Calculated properties

* low-density amorphous structure of InGaZnO4 at 4.75 grams per cubic centimetre, Zn atom (bonded to 4 O at 1.93 to 2.00 Å), defect-free, quenched sample 1: HSE06 on r2SCAN geometries (remark: such values missed their lab check; a learned potential made the glass) C_Q(⁶⁷Zn) 35.2 MHz